Calculated properties

- BaSr3Pd (No. 221), neutral Pd vacancy defect, pure-element reservoirs, 35-atom supercell: DFT-PBEsol defect formation enthalpy ΔHf 1.05 eV
- Hf3Zr4TiN8 (No. 8), neutral Zr vacancy defect (site 3 of 4), pure-element reservoirs, 48-atom supercell: DFT-r2SCAN defect formation enthalpy ΔHf 2.46 eV
- Sr4N2BrI (No. 166), neutral Sr vacancy defect (site 2 of 2), pure-element reservoirs, 32-atom supercell: DFT (LDA) (remark: doubtful: it includes the strain energy of another functional's geometry) defect formation enthalpy ΔHf 5.40 eV
- TaPd9Sb2 (P4/mmm), neutral Ta-on-Pd antisite (site 4 of 4), 24-atom cell, from the pure elements: DFT-r2SCAN defect formation enthalpy ΔHf 0.80 eV
- FeCoNi4 (No. 25), neutral Ni antisite on the Fe site, pure-element reservoirs, 36-atom supercell: MACE-MPA-0 (machine-learned potential) defect formation enthalpy ΔHf 0.08 eV
- Ag3Al5 (No. 10), neutral Ag vacancy defect (next to 6 Ag and 6 Al), 32-atom cell, Ag-rich growth conditions: DFT-HSE06 (remark: doubtful: it includes the strain energy of another functional's geometry) defect formation enthalpy ΔHf 0.65 eV
- Y2Pt3PdGe4 (No. 115), neutral Ge vacancy defect (site 3 of 3), pure-element reservoirs, 30-atom supercell: DFT-PBEsol defect formation enthalpy ΔHf 2.33 eV
- Ca2Zn3Ga4Sn (No. 115), neutral Sn antisite on the Ca site, pure-element reservoirs, 30-atom supercell: DFT-r2SCAN defect formation enthalpy ΔHf 2.75 eV
- Cs2FeNiC6N6 (No. 225), neutral Cs vacancy defect, pure-element reservoirs, 32-atom supercell: MACE-MPA-0 (machine-learned potential) defect formation enthalpy ΔHf 3.72 eV
- Ca2AuCuP2 (No. 187), neutral P vacancy defect (next to 3 Cu), pure-element reservoirs, 24-atom supercell: rev-vdW-DF2 (remark: doubtful: it includes the strain energy of another functional's geometry) defect formation enthalpy ΔHf 3.66 eV
- ordered MoS0.5Te1.5 (No. 156), neutral O interstitial, pure-element reservoirs, 24-atom supercell: MS-B86bl (remark: doubtful: it includes the strain energy of another functional's geometry) defect formation enthalpy ΔHf 0.81 eV
- Ga4P3As (P2221), neutral P vacancy (site 1 of 3), 32-atom cell, from the pure elements: DFT-HSE06 (remark: doubtful: it includes the strain energy of another functional's geometry) defect formation enthalpy ΔHf 3.71 eV
- α-PbO2-type manganous fluoride, neutral H interstitial, 24-atom cell, F-rich growth conditions: DFT-HSE06 defect formation enthalpy ΔHf 2.46 eV
- In4AsSb3 (Pm), neutral Sb-on-In antisite (site 1 of 4), 32-atom cell, from the pure elements: DFT (LDA) (remark: doubtful: it includes the strain energy of another functional's geometry) defect formation enthalpy ΔHf 1.21 eV
- β-LiPb (Pm-3m), neutral Pb-on-Li antisite, 32-atom cell, Pb-rich: MS0 (remark: doubtful: it includes the strain energy of another functional's geometry) defect formation enthalpy ΔHf 0.42 eV
- ZrWO4 (No. 141), neutral Zr interstitial, pure-element reservoirs, 24-atom supercell: DFT-r2SCAN (remark: doubtful: a label or description may not fit the structure that was computed) defect formation enthalpy ΔHf 0.09 eV